Crystal, Symmetry, System, Method, Remark, Result
Sc7NiBr12, R-3, -, r²SCAN+rVV10, -, highest spin moment of any atom 0.543 μ_B
MnN2Cl2, C2/m, -, r²SCAN+rVV10, not the ground state, highest spin moment of any atom 4.573 μ_B
double perovskite barium holmium niobate(110) slab, -, film thickness 5.9 Å, PBEsol, -, highest spin moment of any atom 3.777 μ_B
Tl2ReCl6(111) slab, Fm-3m, film thickness 22.5 Å, PBEsol, not the ground state, highest spin moment of any atom 1.872 μ_B
nickel(III) fluoride(11-20) slab, R-3, film thickness 9.6 Å, vdW-DF, -, highest spin moment of any atom 0.828 μ_B
MgVI4, P2/m, -, r2SCAN, -, highest spin moment of any atom 2.558 μ_B
NiMoO4, Cmcm, "(110) surface, 14.1 Å film", PBEsol, -, highest spin moment of any atom 1.589 μ_B
Rb2Cu2Mn2TeS3, C2, -, PBEsol, not the ground state, highest spin moment of any atom 4.052 μ_B; mixing energy relative to RbCuMnTe2 and RbCuMnS2 in the I-4m2 structure 18.35 meV atom⁻¹